Crystal  Space group  Functional  Computed band gap [eV]
Al2LaO6Y  R32, rhombohedral  PBE0  6.97
Hf2SSe4Sn2Te3  P1, triclinic  r2SCAN meta-GGA  0.79